First-principles data

Formula; Space group; Method; EFG V_zz (La) [×10²¹ V/m²]; EFG asymmetry parameter η at the La site; Magnitude of the La quadrupole coupling constant [MHz]; Highest La NQR frequency [MHz]; EFG V_zz (Pd) [×10²¹ V/m²]; EFG asymmetry parameter η at the Pd site
LaPdAl3; Pnma; DFT (r2SCAN); 9.43; 0.75; 47.0; 9.47; -1.60; 0.33